Computed values

[r²SCAN] monoclinic BaPbSr₂Te₄ (space group P2/m): avg. NN distance at the Ba site (6 neighbors) = 3.444 Å
[PBEsol] monoclinic BaMg₂Zn₂ (space group C2/m): avg. NN distance at the Ba site (6 neighbors) = 3.393 Å
[r²SCAN] monoclinic BaPbO₃ (barium metaplumbate) (space group C2/m): avg. NN distance at the Ba site (6 neighbors) = 2.704 Å
[HSE06] monoclinic AsBa₄I₅ (space group C2/m): avg. NN distance at the Ba site (6 neighbors) = 3.470 Å